## hexagonal boron nitride, phosphorus in an interstitial position
r2SCAN+rVV10 results
distance from the P atom to its nearest neighbour, B (charge -3): 1.95 Å